First-principles data

| Compound | System | Theory | Remark | Energy relative to the polar Pca21 phase [meV per formula unit] |
|---|---|---|---|---|
| monoclinic (P21/c) Hf0.5Zr0.5O2 where La and Gd occupy 6.25% and 6.25% of the cation sites and compensating vacancies occupy 3.12% of the O sites | unstressed, disorder represented by a single Hf14Zr14La2Gd2O62 quasirandom cell | DFT-r2SCAN | not checked against measurements | -17.5 |
| Y,V:HfO2, orthorhombic Pbcn, 3.12% Y + 3.12% V on cation sites | unstressed, disorder represented by a single Hf30YVO64 quasirandom cell | DFT (LDA) | not checked against measurements | 105.2 |
| Y-Mo co-doped m-Hf0.5Zr0.5O2 (P21/c), 12.5 cat% Y and 6.25 cat% Mo | unstressed, disorder represented by a single Hf13Zr13Y4Mo2O64 quasirandom cell | DFT-PBEsol | not checked against measurements | -41.6 |
| vacancy-compensated HfO2:La (space group P42/nmc, 6.25 at.% La on a cation basis, 1.56% of O sites empty, dopants successively filling neighboring cation planes ⊥ b of the polar phase) | Hf30La2O63 periodic cell, no epitaxial constraint, relaxed lattice | DFT (LDA) | the same calculation in r2SCAN+rVV10 missed its lab check; the tetragonal cell is distorted, and is tetragonal only on average | 19.4 |
| Sc,P:HfO2, orthorhombic Pbcn, 6.25% Sc + 6.25% P on cation sites | unstressed, disorder represented by a single Hf28Sc2P2O64 quasirandom cell | r²SCAN+rVV10 | not checked against measurements | 52.4 |
| t-HfO2 (P42/nmc) co-doped on the anion sublattice with 3.12% N and 3.12% H | Hf32O60N2H2 periodic cell, no epitaxial constraint, relaxed lattice | DFT (LDA) | the same calculation in r2SCAN+rVV10 missed its lab check | 59.5 |
| tetragonal (P42/nmc) Hf0.5Zr0.5O2:Al,H with Al at a cation-site fraction of 6.25% and H at an anion-site fraction of 3.12% | unstressed, disorder represented by a single Hf15Zr15Al2O62H2 quasirandom cell | DFT-PBEsol | the same calculation in r2SCAN+rVV10 missed its lab check; the tetragonal cell is distorted, and is tetragonal only on average | 11.8 |
| antipolar Pbca phase of Hf0.5Zr0.5O2 with Y and V substituted on 9.38% and 9.38% of the cation sites, respectively | unstressed, disorder represented by a single Hf13Zr13Y3V3O64 quasirandom cell | DFT (LDA) | not checked against measurements; the polar phase is strongly distorted | 2.4 |
| tetragonal (P42/nmc) Hf0.5Zr0.5O2 with La on 6.25% of the cation sites and H on 3.12% of the anion sites | stress-free, one quasi-random Hf15Zr15La2O62H2 cell | DFT (LDA) | the same calculation in r2SCAN+rVV10 missed its lab check | 29.8 |
| monoclinic (P21/c) ZrO2 with Al on 6.25% of the cation sites, Si on 3.12% of the cation sites and compensating vacancies on 1.56% of the O sites | stress-free, one quasi-random Zr29Al2SiO63 cell | DFT (LDA) | not checked against measurements; the polar phase is strongly distorted; the monoclinic phase is strongly distorted | -14.5 |
| m-ZrO2 (P21/c) with 1.56% Se on the anion sublattice | Zr32O63Se periodic cell, no epitaxial constraint, relaxed lattice | r²SCAN+rVV10 | not checked against measurements | -41.7 |
| monoclinic (P21/c) Hf0.5Zr0.5O2 with Al on 12.5% of the cation sites and W on 6.25% of the cation sites | stress-free, one quasi-random Hf13Zr13Al4W2O64 cell | DFT-PBEsol | not checked against measurements | -68.3 |
| La-P co-doped m-HfO2 (P21/c), 6.25 cat% La and 6.25 cat% P | unstressed, disorder represented by a single Hf28La2P2O64 quasirandom cell | HSE06 on r²SCAN+rVV10 geometries | not checked against measurements; the polar phase is strongly distorted | -56.5 |
| tetragonal P42/nmc phase of ZrO2 with Mg on 3.12% of the cation sublattice, 1.56% of O sites vacant for charge compensation and a further 1.56% vacant without compensation | unstressed, disorder represented by a single Zr31MgO62 quasirandom cell | DFT-PBEsol | the same calculation in r2SCAN+rVV10 missed its lab check | 11.5 |
| antipolar Pbca phase of HfO2 with Ba and W substituted on 3.12% and 3.12% of the cation sites, respectively | unstressed, disorder represented by a single Hf30BaWO64 quasirandom cell | DFT-PBEsol | not checked against measurements | -19.6 |
| antipolar Pbca phase of ZrO2 with Sc and W substituted on 6.25% and 3.12% of the cation sites, respectively | unstressed, disorder represented by a single Zr29Sc2WO64 quasirandom cell | DFT (LDA) | not checked against measurements | -12.0 |
| Y+Mo co-substituted HfO2 with the tetragonal P42/nmc structure (cation-site fractions: 12.5% Y, 6.25% Mo) | unstressed, disorder represented by a single Hf26Y4Mo2O64 quasirandom cell | DFT-PBEsol | the same calculation in r2SCAN+rVV10 missed its lab check; the tetragonal cell is distorted, and is tetragonal only on average | -3.9 |
| aluminum-doped antipolar orthorhombic Pbca ZrO2 with 6.25% of cation sites taken by Al, 1.56% of O sites vacant for charge compensation and dopants filling consecutive adjacent cation planes normal to the polar-phase c axis | Zr30Al2O63 periodic cell, no epitaxial constraint, relaxed lattice | DFT-r2SCAN | not checked against measurements | 8.1 |
| tetragonal (P42/nmc) Hf0.5Zr0.5O2:Al,Cl with Al at a cation-site fraction of 6.25% and Cl at an anion-site fraction of 3.12% | unstressed, disorder represented by a single Hf15Zr15Al2O62Cl2 quasirandom cell | DFT-PBEsol | the same calculation in r2SCAN+rVV10 missed its lab check | 27.8 |
| antipolar Pbca phase of ZrO2 with Sc and W substituted on 12.5% and 6.25% of the cation sites, respectively | unstressed, disorder represented by a single Zr26Sc4W2O64 quasirandom cell | DFT-r2SCAN | not checked against measurements | -2.3 |
| Ga+V co-substituted HfO2 with the tetragonal P42/nmc structure (cation-site fractions: 9.38% Ga, 9.38% V) | unstressed, disorder represented by a single Hf26Ga3V3O64 quasirandom cell | r²SCAN+rVV10 | this method missed its lab check; the tetragonal cell is distorted, and is tetragonal only on average | -29.1 |
| monoclinic (P21/c) ZrO2 with Al on 12.5% of the cation sites and compensating vacancies on 3.12% of the O sites, with the dopants filling adjacent cation planes in turn, normal to the polar phase's a axis | stress-free, Zr28Al4O62 cell | DFT-PBEsol | not checked against measurements; the polar phase is strongly distorted | -62.5 |
| monoclinic (P21/c) ZrO2 with Al on 6.25% of the cation sites and W on 3.12% of the cation sites | stress-free, one quasi-random Zr29Al2WO64 cell | DFT-PBEsol | not checked against measurements | -46.5 |
| non-polar orthorhombic (Pbcn) Hf0.5Zr0.5O2 with Sc on 12.5% of the cation sites and W on 6.25% of the cation sites | stress-free, one quasi-random Hf13Zr13Sc4W2O64 cell | DFT-r2SCAN | not checked against measurements | 9.5 |
| scandium-doped tetragonal Hf0.75Zr0.25O2 (space group P42/nmc) with Sc on 6.25% of its cation sites and compensating vacancies on 1.56% of its O sites | unstressed, disorder represented by a single Hf23Zr7Sc2O63 quasirandom cell | DFT-PBEsol | the same calculation in r2SCAN+rVV10 missed its lab check | 42.8 |
| monoclinic Hf0.75Zr0.25O2, space group P21/c, doped with barium (6.25% of cation sites) and containing 3.12% compensating oxygen vacancies | unstressed, disorder represented by a single Hf23Zr7Ba2O62 quasirandom cell | r²SCAN+rVV10 | not checked against measurements | -16.0 |
| tetragonal P42/nmc phase of ZrO2 with Sr on 3.12% of the cation sublattice, 1.56% of O sites vacant for charge compensation and a further 3.12% vacant without compensation | unstressed, disorder represented by a single Zr31SrO61 quasirandom cell | DFT (LDA) | the same calculation in r2SCAN+rVV10 missed its lab check | -4.1 |
| Zn-W co-doped m-ZrO2 (P21/c), 3.12 cat% Zn and 3.12 cat% W | unstressed, disorder represented by a single Zr30ZnWO64 quasirandom cell | DFT-r2SCAN | not checked against measurements | -46.3 |
| non-polar orthorhombic (Pbcn) HfO2 with N on 3.12% of the anion sites and F on 3.12% of the anion sites | Hf32O60N2F2 periodic cell, no epitaxial constraint, relaxed lattice | r²SCAN+rVV10 | not checked against measurements | 87.3 |
| tetragonal (P42/nmc) Hf0.75Zr0.25O2 with Si on 3.12% of the cation sites | stress-free, one quasi-random Hf23Zr8SiO64 cell | DFT-r2SCAN | the same calculation in r2SCAN+rVV10 missed its lab check; the tetragonal cell is distorted, and is tetragonal only on average | 10.3 |
| antipolar Pbca phase of HfO2 with Ba and Nb substituted on 3.12% and 6.25% of the cation sites, respectively | unstressed, disorder represented by a single Hf29Nb2BaO64 quasirandom cell | DFT (LDA) | not checked against measurements | -19.8 |
| Ba-W co-doped m-HfO2 (P21/c), 6.25 cat% Ba and 6.25 cat% W | unstressed, disorder represented by a single Hf28Ba2W2O64 quasirandom cell | DFT-r2SCAN | not checked against measurements | -41.4 |